Relaxed structures from a DFT study of Ir at the coincidence interface of Mo(110) with Al-terminated α-Al2O3(0001)

They can include metastable forms and reference structures, such as a clean host or a free molecule. Learned potentials proposed many of the starting structures, and made any amorphous part.

A periodic cell (Al32IrMo69O48), relaxed in r2SCAN with the first 27 atoms held:
150
Lattice="6.3667 5.1451 0 -5.4572 7.7176 0 0.1768 0.0924 24.0714" pbc="T T T"
O 5.239 6.445 20.442
O 1.099 3.025 20.467
O 3.167 4.872 20.519
O 0.704 5.77 20.513
O -1.648 6.896 20.548
O 0.429 8.667 20.546
O -2.083 9.647 20.523
O 0.149 11.355 20.457
O -1.373 4.248 20.568
O 2.981 7.551 20.59
O -4.165 8.044 20.561
O 2.474 10.257 20.609
Al -0.515 2.808 21.089
Al 4.003 3.462 21.083
Al -3.272 6.664 21.111
Al 1.34 7.282 21.09
Mo -1.256 5.036 23.339
Mo 3.264 7.663 23.337
Mo 2.335 2.534 23.378
Mo 1.412 5.126 23.393
Mo -4.881 7.73 23.399
Mo 2.358 10.253 23.37
Mo 4.191 5.142 23.454
Mo -2.11 7.685 23.47
Mo -0.348 10.283 23.501
Mo 0.545 7.733 23.584
Mo -0.367 2.527 23.663
Mo 1.3 1.146 1.522
Mo -2.386 3.748 1.502
Mo 3.075 3.733 1.488
Mo 0.378 3.76 1.548
Mo -3.26 6.305 1.482
Mo -0.552 6.294 1.533
Mo 2.185 6.317 1.508
Mo -1.467 8.901 1.548
Mo 1.302 8.884 1.544
Mo 0.385 11.455 1.498
Mo 4.883 6.286 1.573
Mo -0.552 2.446 3.76
Mo 2.176 2.446 3.766
Mo -1.47 5.018 3.753
Mo 1.267 5.017 3.757
Mo 3.994 5.015 3.755
Mo -5.094 7.587 3.76
Mo -2.371 7.585 3.766
Mo 0.356 7.591 3.768
Mo 3.079 7.601 3.774
Mo -0.558 10.168 3.761
Mo 2.176 10.168 3.759
Mo 1.25 1.151 5.981
Mo -2.384 3.726 5.993
Mo 0.344 3.736 5.987
Mo 3.083 3.735 6.003
Mo -3.287 6.304 5.993
Mo -0.552 6.306 5.996
Mo 2.168 6.3 5.987
Mo 4.89 6.299 5.985
Mo -1.478 8.88 5.999
Mo 1.24 8.881 6.015
Mo 0.352 11.438 5.993
Mo -0.571 2.432 8.217
Mo 2.169 2.436 8.189
Mo -1.477 5.01 8.215
Mo 1.265 5.022 8.222
Mo 3.994 5.025 8.174
Mo -5.15 7.567 8.222
Mo -2.384 7.588 8.216
Mo 0.345 7.59 8.193
Mo 3.064 7.568 8.241
Mo 2.138 10.154 8.231
Mo -0.594 10.172 8.273
Mo 1.177 1.091 10.376
Mo -2.414 3.713 10.423
Mo 0.404 3.759 10.38
Mo -3.277 6.311 10.413
Mo -0.548 6.314 10.438
Mo 2.172 6.273 10.381
Ir 3.09 3.698 10.465
Mo 4.861 6.238 10.505
Mo -1.484 8.813 10.463
Mo 1.231 8.871 10.503
Mo 0.359 11.412 10.498
Mo 2.172 1.971 12.376
Mo -0.493 2.609 12.352
Mo -1.454 4.999 12.385
Mo 2.185 10.291 12.414
Al 2.985 7.685 12.853
Al 1.67 4.672 13.131
Al 6.091 5.115 13.152
Al -0.913 8.466 13.279
O 2.316 6.222 13.842
O 0.487 1.58 13.917
O 0.019 4.355 13.913
O 1.946 8.798 13.941
O 2.478 3.29 14.008
O -0.201 7.042 14.028
O 4.43 7.632 13.954
O -2.625 8.394 13.977
O 1.634 11.588 13.972
O 4.61 5.005 14.062
O -2.273 5.593 14.074
O -0.366 9.961 14.071
Al 4.09 3.51 14.909
Al -3.229 6.826 14.938
Al 1.293 7.364 14.969
Al -0.543 2.906 15.058
Al 3.808 6.203 15.242
Al 1.957 1.801 15.331
Al -0.83 5.698 15.282
Al 1.025 10.111 15.302
O 3.199 4.692 16.132
O 0.771 5.955 16.138
O -4.083 7.95 16.122
O 0.914 3.06 16.177
O -1.346 4.096 16.163
O 5.324 6.642 16.18
O -1.823 6.955 16.216
O 2.763 7.522 16.154
O 0.509 8.539 16.197
O -1.956 9.854 16.192
O 2.579 10.496 16.18
O 0.031 11.403 16.209
Al 1.632 4.598 17.049
Al 3.428 9.087 17.042
Al 6.168 5.228 17.051
Al -1.108 8.458 17.086
Al 4.107 3.479 17.548
Al -0.44 2.843 17.618
Al -3.174 6.685 17.578
Al 1.371 7.349 17.571
O 0.42 1.428 18.337
O 2.488 3.384 18.349
O 0.226 4.396 18.343
O 4.768 5.03 18.323
O -2.334 5.302 18.398
O 2.228 5.961 18.359
O -0.248 7.218 18.382
O 4.301 7.893 18.377
O -2.518 8.235 18.372
O 2.051 8.877 18.381
O -0.514 9.782 18.367
O 1.583 11.724 18.378
Al 1.915 1.763 19.395
Al -0.789 5.646 19.411
Al 3.764 6.285 19.382
Al 1.005 10.111 19.412
Al 1.653 4.523 19.627
Al 6.168 5.149 19.634
Al -1.102 8.386 19.675
Al 3.475 9.051 19.675

A periodic cell (Al32IrMo69O48), relaxed in r2SCAN with the first 27 atoms held:
150
Lattice="6.3667 5.1451 0 -5.4572 7.7176 0 0.1768 0.0924 24.0714" pbc="T T T"
O 5.239 6.445 20.442
O 1.099 3.025 20.467
O 3.167 4.872 20.519
O 0.704 5.77 20.513
O -1.648 6.896 20.548
O 0.429 8.667 20.546
O -2.083 9.647 20.523
O 0.149 11.355 20.457
O -1.373 4.248 20.568
O 2.981 7.551 20.59
O -4.165 8.044 20.561
O 2.474 10.257 20.609
Al -0.515 2.808 21.089
Al 4.003 3.462 21.083
Al -3.272 6.664 21.111
Al 1.34 7.282 21.09
Mo -1.256 5.036 23.339
Mo 3.264 7.663 23.337
Mo 2.335 2.534 23.378
Mo 1.412 5.126 23.393
Mo -4.881 7.73 23.399
Mo 2.358 10.253 23.37
Mo 4.191 5.142 23.454
Mo -2.11 7.685 23.47
Mo -0.348 10.283 23.501
Mo 0.545 7.733 23.584
Mo -0.367 2.527 23.663
Mo 1.304 1.139 1.518
Mo -2.379 3.743 1.5
Mo 3.081 3.726 1.486
Mo 0.387 3.754 1.545
Mo -3.253 6.299 1.477
Mo -0.545 6.289 1.53
Mo 2.193 6.311 1.503
Mo -1.462 8.896 1.545
Mo 1.311 8.878 1.538
Mo 0.391 11.447 1.494
Mo 4.89 6.278 1.568
Mo -1.453 5.005 3.748
Mo 1.281 5.006 3.75
Mo 4.011 5 3.749
Mo -0.537 2.436 3.757
Mo 2.192 2.434 3.763
Mo -5.074 7.578 3.758
Mo -2.355 7.577 3.764
Mo 0.371 7.577 3.761
Mo 3.097 7.586 3.767
Mo -0.536 10.155 3.75
Mo 2.194 10.155 3.757
Mo 1.271 1.132 5.978
Mo -2.356 3.708 5.99
Mo 0.364 3.711 5.982
Mo 3.108 3.71 5.979
Mo -3.262 6.28 5.989
Mo -0.532 6.294 5.986
Mo 2.189 6.282 5.976
Mo 4.912 6.276 5.983
Mo -1.456 8.857 5.987
Mo 1.273 8.854 6
Mo 0.377 11.412 5.988
Mo -0.543 2.406 8.207
Mo 2.205 2.421 8.207
Mo -1.442 4.993 8.223
Mo 1.294 5.013 8.182
Mo 3.996 4.971 8.176
Mo -5.115 7.539 8.203
Mo -2.367 7.561 8.21
Mo 0.377 7.573 8.197
Mo 3.107 7.556 8.223
Mo -0.537 10.127 8.235
Mo 2.198 10.113 8.226
Mo 1.167 1.092 10.343
Mo -2.306 3.649 10.408
Mo 0.498 3.796 10.387
Mo 4.79 6.088 10.442
Mo 2.193 6.232 10.384
Mo -3.216 6.302 10.441
Mo 0.378 11.362 10.408
Mo 3.095 3.62 10.482
Mo -0.531 6.32 10.46
Mo -1.475 8.847 10.482
Mo 1.324 8.857 10.501
Ir -0.534 2.413 12.172
Mo 2.137 1.92 12.378
Mo -1.404 4.922 12.417
Mo 2.385 10.305 12.439
Al 2.938 7.677 12.868
Al 1.63 4.688 13.204
Al 6.088 5.17 13.242
Al -0.927 8.492 13.307
O 2.3 6.238 13.884
O 4.409 7.67 13.91
O 1.637 11.594 13.944
O 0.468 1.598 14.001
O 2.451 3.286 14.01
O 0.014 4.48 14.021
O -2.299 5.619 14.032
O -2.64 8.403 13.992
O 1.914 8.816 13.951
O 4.579 5.018 14.073
O -0.215 7.08 14.055
O -0.394 9.984 14.088
Al 4.062 3.52 14.919
Al -3.239 6.837 14.949
Al -0.546 2.932 14.995
Al 1.277 7.39 14.993
Al 1.931 1.818 15.348
Al -0.819 5.707 15.286
Al 3.788 6.222 15.259
Al 1.009 10.123 15.288
O 3.181 4.703 16.14
O -4.093 7.954 16.134
O 0.897 3.081 16.186
O -1.365 4.101 16.153
O 0.764 5.992 16.178
O 5.307 6.66 16.176
O -1.833 6.959 16.215
O 2.756 7.541 16.162
O 0.499 8.563 16.211
O -1.975 9.864 16.204
O 2.569 10.509 16.168
O 0.02 11.419 16.208
Al 6.151 5.244 17.049
Al 3.419 9.099 17.038
Al 1.616 4.608 17.057
Al -1.117 8.467 17.087
Al -0.455 2.851 17.588
Al 4.099 3.485 17.552
Al -3.185 6.693 17.579
Al 1.362 7.353 17.578
O 0.409 1.436 18.333
O 0.216 4.4 18.347
O 4.761 5.035 18.325
O 2.482 3.388 18.355
O -2.341 5.309 18.396
O 2.224 5.967 18.369
O -0.257 7.226 18.39
O 4.296 7.899 18.379
O -2.525 8.239 18.374
O 2.046 8.884 18.383
O -0.522 9.789 18.372
O 1.576 11.726 18.38
Al 1.91 1.769 19.388
Al -0.792 5.647 19.407
Al 3.763 6.29 19.38
Al 1.003 10.115 19.408
Al 1.651 4.525 19.628
Al 6.167 5.151 19.631
Al -1.104 8.387 19.675
Al 3.474 9.052 19.671

A slab (Al32IrMo70O48), relaxed in r2SCAN with the first 27 atoms held:
151
Lattice="6.3667 5.1451 0 -5.4572 7.7176 0 0 0 35.6" pbc="T T F"
O 1.099 3.025 13.116
O 5.239 6.445 13.091
O 0.149 11.355 13.106
O -1.373 4.248 13.217
O 3.167 4.872 13.168
O 0.704 5.77 13.162
O -1.648 6.896 13.197
O 2.981 7.551 13.239
O -4.165 8.044 13.21
O 0.429 8.667 13.195
O -2.083 9.647 13.171
O 2.474 10.257 13.258
Al -0.515 2.808 13.738
Al 4.003 3.462 13.732
Al 1.34 7.282 13.739
Al -3.272 6.664 13.76
Mo 2.335 2.534 16.026
Mo -1.256 5.036 15.988
Mo 1.412 5.126 16.042
Mo -4.881 7.73 16.048
Mo 3.264 7.663 15.986
Mo 2.358 10.253 16.019
Mo 4.191 5.142 16.103
Mo -2.11 7.685 16.119
Mo 0.545 7.733 16.233
Mo -0.348 10.283 16.15
Mo -0.367 2.527 16.312
Al 1.684 4.624 6.509
Al 6.235 5.263 6.5
Al -1.048 8.481 6.503
Al 3.499 9.127 6.513
O 2.569 3.195 6.646
O 0.497 1.674 6.664
O 0.028 4.401 6.686
O 4.578 5.042 6.675
O -2.232 5.534 6.676
O 2.314 6.181 6.669
O -0.164 7.057 6.665
O 4.385 7.702 6.652
O -2.702 8.254 6.683
O 1.844 8.899 6.693
O -0.41 10.032 6.669
O 1.659 11.553 6.659
Al 4.071 3.538 7.548
Al -0.478 2.894 7.553
Al -3.207 6.753 7.562
Al 1.34 7.395 7.565
Al 1.954 1.799 7.814
Al -0.776 5.657 7.825
Al 3.773 6.303 7.813
Al 1.044 10.157 7.826
O 0.932 3.06 8.835
O -1.36 4.055 8.811
O 3.187 4.698 8.788
O 0.764 5.971 8.831
O 5.309 6.617 8.82
O -4.088 7.906 8.801
O 0.462 8.551 8.822
O -1.965 9.823 8.826
O 2.582 10.464 8.842
O 0.022 11.415 8.839
O -1.801 6.912 8.855
O 2.75 7.563 8.852
Al 1.613 4.587 9.694
Al 6.154 5.235 9.693
Al -1.126 8.442 9.715
Al 3.429 9.084 9.72
Al -0.458 2.836 10.157
Al 4.092 3.468 10.153
Al -3.196 6.685 10.169
Al 1.35 7.338 10.168
O 0.399 1.43 10.992
O 2.493 3.373 11.015
O 0.218 4.381 11.002
O 4.761 5.015 10.982
O 2.218 5.961 11.027
O -0.249 7.217 11.05
O 4.309 7.889 11.043
O -2.524 8.224 11.027
O -0.529 9.782 11.023
O 1.581 11.708 11.044
O -2.349 5.306 11.06
O 2.038 8.868 11.052
Al 1.915 1.779 11.989
Al -0.788 5.644 12.014
Al 3.77 6.29 11.987
Al 1.005 10.122 12.015
Al 1.652 4.528 12.254
Al 6.171 5.154 12.259
Al -1.102 8.386 12.297
Al 3.473 9.05 12.307
Mo 1.484 1.247 18.242
Mo -2.202 3.848 18.225
Mo 3.26 3.835 18.205
Mo -3.074 6.407 18.2
Mo 2.372 6.414 18.223
Mo 0.57 11.555 18.217
Mo 0.563 3.859 18.263
Mo -0.365 6.396 18.25
Mo 5.072 6.386 18.287
Mo -1.283 9.005 18.265
Mo 1.491 8.985 18.256
Mo -0.359 2.555 20.479
Mo 2.371 2.555 20.481
Mo -1.277 5.125 20.468
Mo 1.462 5.124 20.475
Mo 4.19 5.125 20.473
Mo -4.897 7.697 20.479
Mo -2.179 7.693 20.482
Mo 0.552 7.697 20.484
Mo 3.278 7.705 20.485
Mo -0.363 10.276 20.469
Mo 2.368 10.276 20.477
Mo 1.452 1.271 22.694
Mo -2.182 3.84 22.708
Mo 3.285 3.847 22.711
Mo 0.541 3.854 22.702
Mo -3.077 6.415 22.705
Mo -0.354 6.418 22.703
Mo 2.371 6.413 22.708
Mo 5.095 6.414 22.707
Mo -1.271 8.993 22.707
Mo 1.455 8.985 22.714
Mo 0.562 11.557 22.712
Mo -0.367 2.564 24.937
Mo 2.369 2.593 24.904
Mo -1.274 5.129 24.941
Mo 4.196 5.117 24.925
Mo 1.463 5.157 24.941
Mo -4.921 7.678 24.917
Mo -2.173 7.714 24.922
Mo 0.549 7.704 24.912
Mo -0.361 10.259 24.945
Mo 3.273 7.683 24.956
Mo 2.369 10.269 24.961
Mo 1.487 1.3 27.077
Mo 3.255 3.833 27.132
Mo -0.395 6.421 27.125
Mo 2.384 6.417 27.068
Mo -1.264 9.018 27.09
Mo -2.169 3.827 27.221
Mo 0.565 3.875 27.187
Mo -3.086 6.428 27.163
Mo 5.118 6.383 27.159
Mo 1.474 9.019 27.162
Mo 0.472 11.511 27.198
Ir -4.717 7.623 29.028
Mo 2.125 2.398 29.13
Mo -0.277 2.557 29.145
Mo -1.354 5.13 29.124
Mo 2.51 10.312 29.16

A slab (Al32IrMo69O48), relaxed in r2SCAN with the first 27 atoms held:
150
Lattice="6.3667 5.1451 0 -5.4572 7.7176 0 0 0 35.6" pbc="T T F"
O 1.099 3.025 13.116
O 5.239 6.445 13.091
O 0.149 11.355 13.106
O -1.373 4.248 13.217
O 3.167 4.872 13.168
O 0.704 5.77 13.162
O -1.648 6.896 13.197
O 2.981 7.551 13.239
O -4.165 8.044 13.21
O 0.429 8.667 13.195
O -2.083 9.647 13.171
O 2.474 10.257 13.258
Al -0.515 2.808 13.738
Al 4.003 3.462 13.732
Al 1.34 7.282 13.739
Al -3.272 6.664 13.76
Mo 2.335 2.534 16.026
Mo -1.256 5.036 15.988
Mo 1.412 5.126 16.042
Mo -4.881 7.73 16.048
Mo 3.264 7.663 15.986
Mo 2.358 10.253 16.019
Mo 4.191 5.142 16.103
Mo -2.11 7.685 16.119
Mo 0.545 7.733 16.233
Mo -0.348 10.283 16.15
Mo -0.367 2.527 16.312
Al 1.685 4.624 6.509
Al 6.235 5.263 6.499
Al -1.048 8.481 6.503
Al 3.499 9.127 6.513
O 2.569 3.195 6.646
O 0.497 1.675 6.663
O 0.028 4.401 6.685
O 4.578 5.042 6.675
O -2.232 5.535 6.675
O 2.314 6.181 6.668
O -0.164 7.057 6.664
O 4.385 7.702 6.652
O -2.702 8.254 6.682
O 1.844 8.899 6.693
O -0.41 10.033 6.669
O 1.659 11.553 6.659
Al 4.071 3.538 7.547
Al -0.478 2.894 7.553
Al -3.207 6.753 7.562
Al 1.34 7.395 7.565
Al 1.954 1.799 7.813
Al -0.776 5.657 7.824
Al 3.773 6.303 7.813
Al 1.044 10.157 7.825
O 0.932 3.06 8.834
O -1.36 4.055 8.81
O 3.187 4.698 8.788
O 0.764 5.971 8.831
O 5.309 6.617 8.82
O -4.088 7.907 8.8
O 0.462 8.551 8.822
O -1.965 9.823 8.825
O 2.582 10.464 8.842
O 0.022 11.415 8.838
O -1.801 6.913 8.855
O 2.75 7.563 8.852
Al 1.613 4.588 9.694
Al 6.154 5.235 9.693
Al -1.127 8.442 9.714
Al 3.43 9.085 9.72
Al -0.458 2.836 10.157
Al 4.092 3.468 10.152
Al -3.196 6.685 10.169
Al 1.35 7.338 10.168
O 0.399 1.43 10.992
O 2.493 3.373 11.015
O 0.218 4.381 11.002
O 4.761 5.015 10.981
O 2.218 5.961 11.027
O -0.249 7.217 11.049
O 4.309 7.889 11.043
O -2.524 8.224 11.027
O -0.529 9.782 11.023
O 1.581 11.708 11.043
O -2.349 5.306 11.06
O 2.038 8.868 11.052
Al 1.915 1.78 11.989
Al -0.788 5.644 12.014
Al 3.77 6.29 11.987
Al 1.005 10.122 12.015
Al 1.652 4.528 12.254
Al 6.171 5.154 12.259
Al -1.102 8.386 12.297
Al 3.473 9.05 12.307
Mo 1.486 1.243 18.243
Mo -2.2 3.844 18.226
Mo 3.262 3.83 18.205
Mo -3.075 6.4 18.2
Mo 2.372 6.41 18.223
Mo 0.569 11.549 18.218
Mo 0.565 3.856 18.262
Mo -0.366 6.391 18.251
Mo 5.073 6.382 18.286
Mo -1.283 8.999 18.264
Mo 1.491 8.979 18.255
Mo -0.356 2.545 20.481
Mo 2.372 2.544 20.483
Mo -1.273 5.113 20.468
Mo 1.463 5.113 20.476
Mo 4.189 5.117 20.473
Mo -4.896 7.687 20.475
Mo -2.174 7.687 20.486
Mo 0.554 7.69 20.485
Mo 3.277 7.696 20.483
Mo -0.359 10.269 20.468
Mo 2.373 10.268 20.475
Mo 1.457 1.258 22.701
Mo -2.175 3.827 22.701
Mo 0.555 3.833 22.709
Mo 3.29 3.83 22.71
Mo -3.078 6.402 22.7
Mo -0.351 6.408 22.705
Mo 2.371 6.4 22.708
Mo 5.1 6.399 22.699
Mo -1.28 8.98 22.715
Mo 1.452 8.975 22.709
Mo 0.561 11.543 22.705
Mo -0.342 2.546 24.936
Mo -1.265 5.116 24.929
Mo 1.481 5.131 24.941
Mo 4.21 5.111 24.904
Mo -4.91 7.673 24.914
Mo -2.172 7.702 24.931
Mo 0.532 7.693 24.909
Mo 3.275 7.665 24.932
Mo 2.369 10.256 24.928
Mo 2.376 2.551 24.972
Mo -0.366 10.256 24.96
Mo 3.38 3.911 27.138
Mo -0.392 6.39 27.105
Mo 2.389 6.404 27.051
Mo 5.149 6.444 27.149
Mo -1.319 8.963 27.147
Mo 1.461 8.98 27.12
Mo 0.56 11.569 27.143
Mo 1.453 1.179 27.173
Mo -2.167 3.8 27.155
Mo 0.599 3.854 27.185
Mo -3.13 6.396 27.175
Ir 2.259 2.641 28.962
Mo 2.443 10.168 29.017
Mo -0.403 2.677 29.127
Mo -1.31 5.006 29.091

A slab (Al32IrMo69O48), relaxed in r2SCAN with the first 27 atoms held:
150
Lattice="6.3667 5.1451 0 -5.4572 7.7176 0 0 0 35.6" pbc="T T F"
O 1.099 3.025 13.116
O 5.239 6.445 13.091
O 0.149 11.355 13.106
O -1.373 4.248 13.217
O 3.167 4.872 13.168
O 0.704 5.77 13.162
O -1.648 6.896 13.197
O 2.981 7.551 13.239
O -4.165 8.044 13.21
O 0.429 8.667 13.195
O -2.083 9.647 13.171
O 2.474 10.257 13.258
Al -0.515 2.808 13.738
Al 4.003 3.462 13.732
Al 1.34 7.282 13.739
Al -3.272 6.664 13.76
Mo 2.335 2.534 16.026
Mo -1.256 5.036 15.988
Mo 1.412 5.126 16.042
Mo -4.881 7.73 16.048
Mo 3.264 7.663 15.986
Mo 2.358 10.253 16.019
Mo 4.191 5.142 16.103
Mo -2.11 7.685 16.119
Mo 0.545 7.733 16.233
Mo -0.348 10.283 16.15
Mo -0.367 2.527 16.312
Al 1.684 4.624 6.509
Al 6.235 5.263 6.5
Al -1.048 8.481 6.503
Al 3.499 9.127 6.513
O 2.569 3.195 6.646
O 0.497 1.675 6.664
O 0.028 4.401 6.686
O 4.578 5.042 6.675
O -2.232 5.535 6.676
O 2.314 6.181 6.669
O -0.164 7.057 6.665
O 4.385 7.702 6.652
O -2.702 8.254 6.683
O 1.844 8.899 6.693
O -0.41 10.032 6.669
O 1.659 11.553 6.659
Al 4.071 3.538 7.548
Al -0.479 2.894 7.553
Al -3.207 6.753 7.562
Al 1.34 7.395 7.565
Al 1.954 1.799 7.813
Al -0.776 5.657 7.825
Al 3.773 6.303 7.813
Al 1.044 10.157 7.825
O 0.932 3.06 8.835
O -1.36 4.055 8.811
O 3.187 4.698 8.788
O 0.764 5.971 8.831
O 5.309 6.617 8.82
O -4.088 7.907 8.801
O 0.462 8.551 8.822
O -1.966 9.823 8.826
O 2.582 10.464 8.842
O 0.022 11.415 8.839
O -1.801 6.913 8.855
O 2.75 7.563 8.852
Al 1.613 4.588 9.694
Al 6.155 5.235 9.693
Al -1.126 8.442 9.715
Al 3.429 9.085 9.72
Al -0.458 2.836 10.157
Al 4.092 3.468 10.153
Al -3.196 6.685 10.169
Al 1.35 7.338 10.168
O 0.399 1.43 10.992
O 2.493 3.373 11.015
O 0.218 4.381 11.002
O 4.761 5.015 10.982
O 2.218 5.961 11.027
O -0.249 7.217 11.05
O 4.309 7.889 11.043
O -2.524 8.224 11.027
O -0.529 9.782 11.023
O 1.581 11.708 11.044
O -2.349 5.306 11.06
O 2.038 8.868 11.052
Al 1.915 1.78 11.989
Al -0.788 5.644 12.014
Al 3.77 6.29 11.987
Al 1.005 10.122 12.015
Al 1.652 4.528 12.254
Al 6.171 5.154 12.259
Al -1.102 8.386 12.297
Al 3.473 9.05 12.307
Mo 1.487 1.244 18.244
Mo -2.201 3.845 18.224
Mo 3.262 3.833 18.205
Mo -3.074 6.402 18.2
Mo 2.371 6.412 18.224
Mo 0.569 11.551 18.218
Mo 0.565 3.857 18.263
Mo -0.367 6.393 18.252
Mo 5.073 6.385 18.286
Mo -1.284 9 18.265
Mo 1.489 8.98 18.256
Mo -0.356 2.548 20.479
Mo 2.372 2.546 20.485
Mo -1.273 5.116 20.47
Mo 1.461 5.117 20.475
Mo 4.188 5.118 20.471
Mo -4.896 7.689 20.474
Mo -2.174 7.688 20.489
Mo 0.55 7.693 20.486
Mo 3.276 7.7 20.485
Mo -0.36 10.27 20.468
Mo 2.373 10.269 20.474
Mo 1.457 1.258 22.701
Mo -2.177 3.831 22.701
Mo 0.56 3.835 22.714
Mo 3.285 3.835 22.71
Mo -3.075 6.404 22.704
Mo -0.346 6.405 22.715
Mo 2.363 6.407 22.698
Mo 5.106 6.413 22.686
Mo -1.282 8.987 22.722
Mo 1.444 8.983 22.717
Mo 0.566 11.542 22.697
Mo 4.217 5.145 24.831
Mo -0.337 2.542 24.942
Mo -1.252 5.105 24.935
Mo -4.92 7.662 24.923
Mo -2.177 7.697 24.926
Mo 0.532 7.698 24.909
Mo 3.263 7.665 24.931
Mo 2.364 10.254 24.926
Mo 2.364 2.547 24.978
Mo 1.492 5.127 24.961
Mo -0.379 10.279 24.97
Mo -2.202 3.799 27.15
Ir 3.472 4.07 27.089
Mo -0.382 6.378 27.123
Mo 2.325 6.435 27.076
Mo 5.103 6.435 27.143
Mo -1.349 8.933 27.103
Mo 1.459 8.976 27.142
Mo 1.4 1.133 27.164
Mo -3.092 6.372 27.171
Mo 0.59 11.489 27.171
Mo 0.608 3.763 27.262
Mo 2.393 2.668 28.769
Mo 2.466 10.224 29.047
Mo -0.455 2.574 29.112
Mo -1.305 4.984 29.073

A slab (Al32IrMo69O48), relaxed in r2SCAN with the first 27 atoms held:
150
Lattice="6.3667 5.1451 0 -5.4572 7.7176 0 0 0 35.6" pbc="T T F"
O 1.099 3.025 13.116
O 5.239 6.445 13.091
O 0.149 11.355 13.106
O -1.373 4.248 13.217
O 3.167 4.872 13.168
O 0.704 5.77 13.162
O -1.648 6.896 13.197
O 2.981 7.551 13.239
O -4.165 8.044 13.21
O 0.429 8.667 13.195
O -2.083 9.647 13.171
O 2.474 10.257 13.258
Al -0.515 2.808 13.738
Al 4.003 3.462 13.732
Al 1.34 7.282 13.739
Al -3.272 6.664 13.76
Mo 2.335 2.534 16.026
Mo -1.256 5.036 15.988
Mo 1.412 5.126 16.042
Mo -4.881 7.73 16.048
Mo 3.264 7.663 15.986
Mo 2.358 10.253 16.019
Mo 4.191 5.142 16.103
Mo -2.11 7.685 16.119
Mo 0.545 7.733 16.233
Mo -0.348 10.283 16.15
Mo -0.367 2.527 16.312
Al 1.685 4.624 6.509
Al 6.235 5.263 6.499
Al -1.048 8.481 6.503
Al 3.499 9.127 6.513
O 2.569 3.195 6.646
O 0.497 1.675 6.664
O 0.028 4.401 6.686
O 4.578 5.042 6.675
O -2.232 5.535 6.676
O 2.314 6.181 6.668
O -0.164 7.057 6.665
O 4.385 7.702 6.652
O -2.702 8.254 6.683
O 1.844 8.899 6.693
O -0.41 10.032 6.669
O 1.659 11.553 6.659
Al 4.071 3.538 7.547
Al -0.478 2.894 7.553
Al -3.207 6.753 7.562
Al 1.34 7.395 7.565
Al 1.954 1.799 7.813
Al -0.776 5.657 7.825
Al 3.773 6.303 7.813
Al 1.044 10.157 7.825
O 0.932 3.06 8.834
O -1.36 4.055 8.81
O 3.187 4.698 8.788
O 0.764 5.971 8.831
O 5.309 6.617 8.82
O -4.088 7.907 8.801
O 0.462 8.551 8.822
O -1.966 9.823 8.826
O 2.582 10.464 8.842
O 0.022 11.415 8.839
O -1.801 6.913 8.855
O 2.75 7.563 8.852
Al 1.613 4.588 9.694
Al 6.154 5.235 9.693
Al -1.126 8.442 9.714
Al 3.43 9.085 9.72
Al -0.458 2.836 10.157
Al 4.092 3.468 10.152
Al -3.196 6.685 10.169
Al 1.35 7.338 10.168
O 0.399 1.43 10.992
O 2.493 3.373 11.015
O 0.218 4.381 11.002
O 4.761 5.015 10.982
O 2.218 5.961 11.027
O -0.249 7.217 11.049
O 4.309 7.889 11.043
O -2.524 8.224 11.027
O -0.529 9.782 11.023
O 1.581 11.708 11.044
O -2.349 5.306 11.06
O 2.038 8.868 11.052
Al 1.915 1.78 11.989
Al -0.788 5.644 12.014
Al 3.77 6.29 11.987
Al 1.005 10.122 12.015
Al 1.652 4.528 12.254
Al 6.171 5.154 12.259
Al -1.102 8.386 12.297
Al 3.473 9.05 12.307
Mo 1.486 1.241 18.244
Mo -2.2 3.845 18.225
Mo 3.261 3.832 18.205
Mo -3.076 6.399 18.199
Mo 2.372 6.411 18.225
Mo 0.568 11.549 18.218
Mo 0.565 3.855 18.264
Mo -0.366 6.392 18.251
Mo 5.072 6.384 18.288
Mo -1.284 8.999 18.265
Mo 1.491 8.98 18.257
Mo 2.372 2.546 20.483
Mo -0.356 2.551 20.476
Mo -1.274 5.116 20.468
Mo 1.463 5.117 20.475
Mo 4.19 5.117 20.476
Mo -4.896 7.689 20.475
Mo -2.171 7.687 20.485
Mo 0.554 7.688 20.485
Mo 3.279 7.696 20.489
Mo -0.36 10.268 20.467
Mo 2.372 10.269 20.475
Mo 1.45 1.259 22.692
Mo -2.174 3.83 22.705
Mo 0.556 3.834 22.709
Mo 3.291 3.835 22.706
Mo -3.08 6.396 22.695
Mo -0.346 6.412 22.706
Mo 2.365 6.409 22.711
Mo 5.096 6.4 22.706
Mo -1.278 8.977 22.712
Mo 1.451 8.978 22.718
Mo 0.569 11.548 22.703
Mo -0.348 2.547 24.931
Mo 2.384 2.539 24.931
Mo -1.261 5.126 24.948
Mo 1.481 5.144 24.948
Mo 4.2 5.118 24.898
Mo -4.911 7.671 24.93
Mo -2.184 7.686 24.881
Mo 0.537 7.708 24.919
Mo 3.266 7.676 24.949
Mo -0.348 10.293 24.946
Mo 2.377 10.252 24.961
Mo 1.471 1.247 27.148
Mo 3.261 3.824 27.133
Mo 2.369 6.416 27.071
Mo 5.126 6.394 27.125
Ir -1.254 8.914 27.056
Mo 0.54 11.549 27.105
Mo -2.148 3.802 27.178
Mo 0.589 3.838 27.183
Mo -3.089 6.425 27.198
Mo -0.371 6.396 27.163
Mo 1.51 9.008 27.189
Mo 2.374 2.495 28.983
Mo -0.236 2.569 29.083
Mo -1.272 5.035 29.093
Mo 2.512 10.236 29.051
